Calculated properties

With r²SCAN, we obtain for an O atom (bonded to 1 In, 1 Ga and 2 Zn; 3.74 Å from the defect) at interstitial H (charge +1; as a hydroxyl; nearest metals Ga at 2.4 Å, In at 2.7 Å, Ga at 2.8 Å, Zn at 2.9 Å and Ga at 2.9 Å) in InGaZnO₄ in a low-density amorphous state at 5.53 g/cm³ (remark: such values missed their lab check; a learned potential made the glass) a nuclear quadrupole coupling constant C_Q of ¹⁷O of 1.13 MHz and an EFG tensor asymmetry of 0.37.